We ran DFT-PBEsol on SrCa2Al (P4/mmm) and found that its phonon-limited resistivity at 300 K is 33.0 μΩ cm.